At the PBE+SOC level, a two-dimensional (2D) nanosheet of InS (-1.5% in-plane uniaxial strain perpendicular to the shortest lattice vector) shows a CBM effective mass of 0.25 m₀.
According to PBE, AlAs3In2 (space group No. 119) has an atomic volume of 27.8 Å3/atom.
According to PBE, defect stannite ZnIn2Se4 (space group I-42m) (remark: doubtful: it includes the strain energy of another functional's geometry) has a formation energy from the elements of -0.59 eV per atom.
At the PBEsol level, GeSiC2 (space group P3m1) (+2% biaxial strain in the (0001) plane, other dimensions held) shows a strain-induced change in total energy of 14.32 meV atom⁻¹ and an average of the two in-plane principal stresses (tension taken as positive) of 10.10 GPa.
According to SevenNet-0 (machine-learned potential), ordered InP0.25As0.25Sb0.5 (space group No. 160) (remark: without LO-TO splitting) has an ω_max(Γ) of 281 1/cm.
According to r²SCAN, TiMn2 (space group P63/mmc) (-2.25% biaxial strain in the (0001) plane, other dimensions held) has a mean NN distance of 2.408 Å, a shortest Ti–neighbor distance in the first coordination shell of 2.697 Å and a maximum first-shell bond length around titanium of 2.906 Å.
According to PBEsol, CsNaPb2I6 (space group P4/mmm) has a hole eff. mass (directional harmonic avg.) of 0.122 m₀.
According to HSE06, Ge2Sb2Se5 (space group No. 164) has a theoretical direct gap E_g,dir of 0.402 eV.
As measured, unstrained O5Ta2 (phase not stated) has a density of 8.02 g/cm³. According to r²SCAN, O5Ta2 (space group No. 25) (+1% [001] uniaxial strain) has a unit cell dimension a of 3.833 Å, a lattice parameter b of 7.294 Å, a lattice constant c of 6.260 Å, a crystal density of 8.386 g/cc, a mean NN distance of 1.936 Å and a shortest Ta–neighbor distance in the first coordination shell of 1.922 Å.
According to PBE, MnN2Sn (space group No. 12) has a shortest N–neighbor distance in the first coordination shell of 2.245 Å and a maximum first-shell bond length around nitrogen of 2.329 Å.
According to r²SCAN, PtIrSi2 (space group Pm) has a mean Ir-site bond distance (CN = 10) of 2.645 Å.
At the r²SCAN level, O6PbSn2Sr (space group No. 123) shows an atomic volume of 13.5 Å3/atom.
When BaO3Ti (perovskite) is measured, the band gap is 3.2 eV (approximate, undoped). According to r²SCAN, hexagonal BaO3Ti (space group No. 194) (-1% [1-100] uniaxial strain) has a theoretical bandgap of 2.26 eV.
According to PBE, hcp Pt has an electronic density of states near the Fermi level (within about 0.2 eV) of 2.015 states/eV per atom and a mean Fermi velocity ⟨v_F⟩ of 3.524 10⁵ m/s.
According to PET-OMat-S+D3(BJ) (machine-learned potential), HfPtSi (space group No. 216) has a K_0 of 166 GPa.
At the PBE level, ordered CdSe0.4Te0.6 (space group No. 160) shows an atomic volume of 33.8 Å3/atom.